Computed values

NaLi2Sc3N3Cl3 [Cm] was studied in DFT-PBEsol, where its lattice parameter a equals 5.757 angstrom, its b-axis length equals 9.972 angstrom, its c equals 6.424 angstrom, its ρ equals 3.020 g/cm³, its mean distance to the closest neighbouring atom equals 2.281 angstrom and its β angle of the conventional unit cell equals 107.4 degrees.

InAl4P3As2 [R3m] was studied in DFT-PBE, where its lattice parameter a equals 4.018 angstrom, its c equals 49.27 angstrom, its ρ equals 3.365 g/cm³, its mean distance to the closest neighbouring atom equals 2.426 angstrom and its shortest interatomic contact equals 2.367 angstrom.

Mercury at the aluminum position (Hg_Al) in tetragonal In₂AlAs₃ [I4̄m2, No. 119] (1 in 5) was studied in DFT-PBE, where its lattice parameter a equals 4.292 angstrom, its c equals 18.02 angstrom, its doped-site bond distance d_avg, averaged over the 4 nearest neighbours equals 2.686 angstrom and its volumetric strain based on volume per atom equals 1.460 %.

Zinc at the copper position (Zn_Cu) in rhombohedral RuCuAl₄ [R3̄m, No. 166] (14.3% Zn) was studied in DFT-PBE, where its lattice parameter a equals 4.128 angstrom, its c equals 20.47 angstrom, its doped-site bond distance d_avg, averaged over the 8 nearest neighbours equals 2.617 angstrom and its volumetric strain based on volume per atom equals 0.684 %.